Calculated properties

Formula; Space group; Case; Method; d_NN(Na) at the dislocation core, q = +1 [Å]; Löwdin atomic charge of Na at the dislocation core (defect charge state +1) [e]; Lowest-energy site to core center distance (q = +1) [Å]; Excess Voronoi volume, in the undecorated dislocation core, of the lowest-energy site for defect charge +1 [%]
gallium(III) nitride (GaN); P6₃mc; interstitial Na at the threading screw (c-type) dislocation, Burgers vector b = [0001], ξ ∥ [0001], most stable core structure found, defect spacing of 10.4 Å along the dislocation line; DFT (r2SCAN); 2.08; 0.84; 1.2; 3.5